Q: What does DFT-r2SCAN give for BaSrSnO₄ (barium strontium tin oxide) (C2/m)?
A: The mass density is 6.18 g/cm³, the energy relative to competing phases is 14 meV per atom and the cohesive energy Ec is 5.25 eV/atom.

Task: estimate the DFT-PBE result for Ti₂Ta₆O₁₁ (titanium tantalum oxide) (P3̄m1).
Answer: mass density 9.52 g/cm³, energy relative to competing phases 75 meV per atom, cohesive energy Ec 7.33 eV/atom and electronic density of states at the Fermi level N(EF) 0.18 per eV per atom

Q: What does r²SCAN+rVV10 give for Ba3In2O4Te2 (Amm2)?
A: The mass density is 5.74 g/cm³, the energy relative to competing phases is 191 meV per atom and the cohesive energy Ec is 4.59 eV/atom.

Task: estimate the r²SCAN+U result for Na₂MgCo₃O₈ (sodium magnesium cobalt oxide) (C2/m).
Answer: mass density 4.05 g/cm³ and energy relative to competing phases 49 meV per atom

Q: What does DFT-r2SCAN give for Sr2Mg(BO3)2 (C2/m)?
A: The mass density is 4.23 g/cm³, the energy relative to competing phases is -27 meV per atom and the cohesive energy Ec is 6.21 eV/atom.

Q: What does DFT-r2SCAN give for KTlI2 (I41/amd)?
A: The mass density is 4.67 g/cm³, the energy relative to competing phases is 1 meV per atom and the cohesive energy Ec is 2.59 eV/atom.

Q: What does r²SCAN+rVV10 give for K3Sc(PO4)2 (P-3)?
A: The mass density is 3.05 g/cm³, the energy relative to competing phases is -60 meV per atom and the cohesive energy Ec is 5.47 eV/atom.

Q: What does r²SCAN+rVV10 give for NaCl-type LaO?
A: The mass density is 7.62 g/cm³, the energy relative to competing phases is -15 meV per atom, the cohesive energy Ec is 6.67 eV/atom and the electronic density of states at the Fermi level N(EF) is 0.51 per eV per atom.

Task: estimate the r²SCAN+U result for InMoF₄ (indium molybdenum fluoride) (I4₁md).
Answer: mass density 4.59 g/cm³ and energy relative to competing phases 138 meV per atom

Task: estimate the DFT-r2SCAN result for Ra₂ThTiO₆ (radium thorium titanium oxide) (Fm3̄m).
Answer: mass density 8.64 g/cm³, energy relative to competing phases 67 meV per atom and cohesive energy Ec 6.48 eV/atom

Q: What does DFT-r2SCAN give for K2Be5H12 (C2)?
A: The mass density is 1.12 g/cm³, the energy relative to competing phases is 19 meV per atom and the cohesive energy Ec is 2.74 eV/atom.

Q: What does r²SCAN+U+rVV10 give for ScVO₃ (scandium vanadium oxide) (Cc)?
A: The mass density is 4.43 g/cm³ and the energy relative to competing phases is 28 meV per atom.

Task: estimate the DFT-r2SCAN result for MoMn₂FeAs₂ (molybdenum manganese iron arsenide) (P4̄m2).
Answer: mass density 7.47 g/cm³, cohesive energy Ec 3.99 eV/atom and electronic density of states at the Fermi level N(EF) 0.42 per eV per atom

Task: estimate the r²SCAN+rVV10 result for the K-Bi compound K₂Bi₃ (Fmmm).
Answer: mass density 6.01 g/cm³, energy relative to competing phases 31 meV per atom, cohesive energy Ec 2.27 eV/atom and electronic density of states at the Fermi level N(EF) 0.15 per eV per atom

Q: What does DFT-r2SCAN give for Gd2MgGa2 (P4/mbm)?
A: The mass density is 6.63 g/cm³, the energy relative to competing phases is 25 meV per atom, the cohesive energy Ec is 3.66 eV/atom and the electronic density of states at the Fermi level N(EF) is 0.52 per eV per atom.

Task: estimate the r²SCAN+rVV10 result for LiLuTe2 (P-3m1).
Answer: mass density 6.68 g/cm³, energy relative to competing phases -47 meV per atom and cohesive energy Ec 4.26 eV/atom

Q: What does DFT-r2SCAN give for ordered Rb₀.₅K₀.₅FeO₂ (C222₁)?
A: The mass density is 3.75 g/cm³, the energy relative to competing phases is 7 meV per atom and the cohesive energy Ec is 4.57 eV/atom.

Q: What does DFT-HSE06 give for RbCo₂F₆ (rubidium cobalt fluoride) (F4̄3m)?
A: The mass density is 4.11 g/cm³.

Task: estimate the DFT-PBE result for FeSnF₆ (iron tin fluoride) (R3̄).
Answer: mass density 3.91 g/cm³, energy relative to competing phases 39 meV per atom, cohesive energy Ec 4.15 eV/atom and electronic density of states at the Fermi level N(EF) 0.35 per eV per atom

Task: estimate the r²SCAN+rVV10 result for Rb2ZrBr6 (I4/m).
Answer: mass density 4.13 g/cm³, energy relative to competing phases -78 meV per atom and cohesive energy Ec 3.70 eV/atom

Q: What does DFT-PBE give for CaHfSiO₅ (C2/c)?
A: The mass density is 5.19 g/cm³, the energy relative to competing phases is 6 meV per atom and the cohesive energy Ec is 6.74 eV/atom.

Task: estimate the DFT-r2SCAN result for Ba2Sn (P63/mmc).
Answer: mass density 5.19 g/cm³, cohesive energy Ec 3.17 eV/atom and electronic density of states at the Fermi level N(EF) 0.08 per eV per atom

Task: estimate the DFT-r2SCAN result for elpasolite (NH₄)₂NaCrF₆.
Answer: mass density 2.46 g/cm³ and cohesive energy Ec 3.79 eV/atom

Task: estimate the DFT-r2SCAN result for the Ca-Ir-Be-Zn compound CaIr₄Be₂Zn₂ (I4/mmm).
Answer: mass density 12.00 g/cm³, cohesive energy Ec 4.86 eV/atom and electronic density of states at the Fermi level N(EF) 0.607 per eV per atom

Q: What does DFT-r2SCAN give for Gd₂Ir₅SnB₂ (gadolinium iridium tin boride) (P4/mbm)?
A: The mass density is 15.45 g/cm³, the energy relative to competing phases is 42 meV per atom, the cohesive energy Ec is 6.63 eV/atom and the electronic density of states at the Fermi level N(EF) is 0.21 per eV per atom.

Task: estimate the r²SCAN+U+rVV10 result for Fe₃Br₅F₂ (C2/m).
Answer: mass density 4.20 g/cm³ and energy relative to competing phases 31 meV per atom

Task: estimate the r²SCAN+rVV10 result for TlNbOBr₄ (C2).
Answer: mass density 5.56 g/cm³, energy relative to competing phases -24 meV per atom and cohesive energy Ec 3.97 eV/atom

Task: estimate the DFT-r2SCAN result for LuHf₂TaO₈ (lutetium hafnium tantalum oxide) (Fmm2).
Answer: mass density 10.14 g/cm³, energy relative to competing phases 44 meV per atom and cohesive energy Ec 7.60 eV/atom

Task: estimate the r²SCAN+U result for KCaMnO4 (Cmcm).
Answer: mass density 3.17 g/cm³ and energy relative to competing phases 43 meV per atom

Q: What does DFT-r2SCAN give for A15 Nb₃Ga?
A: The mass density is 8.41 g/cm³, the energy relative to competing phases is 45 meV per atom, the cohesive energy Ec is 5.77 eV/atom and the electronic density of states at the Fermi level N(EF) is 1.55 per eV per atom.

Task: estimate the DFT (LDA) result for ordered Na₀.₅Li₀.₅Si (C2/c).
Answer: mass density 1.82 g/cm³

Task: estimate the DFT-r2SCAN result for Ta₃Mn₂Fe₂As (tantalum manganese iron arsenide) (P4mm).
Answer: mass density 12.77 g/cm³, cohesive energy Ec 5.30 eV/atom and electronic density of states at the Fermi level N(EF) 0.433 per eV per atom